Calculated properties

We ran LAK on r2SCAN geometries on a Zn atom (bonded to 4 O and 1 H; to 4 O without the defect; 1.84 Å from the defect) at an O vacancy holding one H (charge -1; as H on metal; the missing O was bonded to 1 In, 1 Ga and 1 Zn; nearest metals In at 1.5 Å, Ga at 1.7 Å, Zn at 1.9 Å, Zn at 3.4 Å and Zn at 3.4 Å) in low-density amorphous structure of InGaZnO4 at 5.24 grams per cubic centimetre (remark: such values missed their lab check; a learned potential made the glass; metals trap two of the electrons, and in HSE06 such forms are almost never as stable as charge +1; the sign means little, as η is near 1) and found that its quadrupole coupling C_Q of ⁶⁷Zn is -25.7 MHz.